Computed values

* Ca2MgO3 (space group P-3m1): PBEsol+D3(BJ) conduction-band effective mass 0.64 mₑ